r2SCAN meta-GGA gives chalcopyrite copper indium diselenide an enthalpy of formation of -0.56 eV atom⁻¹. When CuInSe2 (I-42d) is measured, the formation enthalpy is -200 kJ/mol.
DFT (PBE) gives ilmenite (iron(II) titanate) a local spin moment on Fe of 3.38 μB. When it is measured, the ordered moment is 4 μB (ilmenite, for Fe).
B3LYP predicts that beta-iron(II) sulfate has an enthalpy of formation of -1.53 eV atom⁻¹. Experiment gives FeSO4 (phase not stated) a formation enthalpy of -928.4 kJ/mol (298 K).
RPBE predicts that wurtzite CdSe (P63mc) has a high-frequency relative permittivity of 7.44. Measurements on CdSe (P63mc) find an electronic permittivity of 6.1 (wurtzite, directional average).